DFT results

Rb2N2F (C2/m)
functional: r2SCAN meta-GGA
net magnetic moment: 0.00 μB/atom

dicesium manganese tetrachloride (P2_1/m)
functional: r2SCAN+U+rVV10
net magnetic moment: 0.00 μB/atom

Ta4Co4Ir5 (I4/m)
functional: r2SCAN meta-GGA
net magnetic moment: 0.48 μB/atom

Sc2VAuN (P4/mmm)
functional: r2SCAN meta-GGA
net magnetic moment: 0.00 μB/atom

CrFe6Ge (Pm-3)
functional: r2SCAN meta-GGA
net magnetic moment: 1.60 μB/atom

Ta6V3Co3C2 (Imm2)
functional: r2SCAN meta-GGA
net magnetic moment: 0.27 μB/atom

Fe3Rh4Ga (P4/mmm)
functional: r2SCAN meta-GGA
net magnetic moment: 1.65 μB/atom

NiTi2O5 (Cmcm)
functional: r2SCAN+U
net magnetic moment: 0.00 μB/atom

Fe5Co (P-1)
functional: r2SCAN meta-GGA
net magnetic moment: 2.50 μB/atom

Cs2WF6 (P-3m1)
functional: r2SCAN+U
net magnetic moment: 0.22 μB/atom

Sc2Co (C2/m)
functional: r2SCAN meta-GGA
net magnetic moment: 0.00 μB/atom

Sc6Fe5Al7 (P6_3/mcm)
functional: r2SCAN meta-GGA
net magnetic moment: 0.00 μB/atom

K2Pu3O8(TeO3)2 (P-1)
functional: r2SCAN+U
net magnetic moment: 0.29 μB/atom

PuRhHg (Cmcm)
functional: r2SCAN meta-GGA
net magnetic moment: 0.00 μB/atom

PuFe2Si2 (C2/m)
functional: r2SCAN meta-GGA
net magnetic moment: 0.00 μB/atom

Ba2Sr2In3 (R-3m)
functional: r2SCAN meta-GGA
net magnetic moment: 0.14 μB/atom

Cu5MnBr12 (C2/m)
functional: r2SCAN+U+rVV10
net magnetic moment: 0.00 μB/atom

KCeP4O12 (P21)
functional: r2SCAN+U
net magnetic moment: 0.06 μB/atom

Ag6RuF12 (R-3)
functional: r2SCAN meta-GGA
net magnetic moment: 0.00 μB/atom

Sr3V2H2O5 (Immm)
functional: r2SCAN meta-GGA
net magnetic moment: 0.00 μB/atom

Ti5Co4Rh (P4/mmm)
functional: r2SCAN meta-GGA
net magnetic moment: 0.00 μB/atom

Mn2CuAl3 (Cmmm)
functional: r2SCAN meta-GGA
net magnetic moment: 0.00 μB/atom

lithium superoxide (P2_1/c)
functional: r2SCAN meta-GGA
net magnetic moment: 0.33 μB/atom

CsMgPuTe3 (Cmcm)
functional: r2SCAN+rVV10
net magnetic moment: 0.83 μB/atom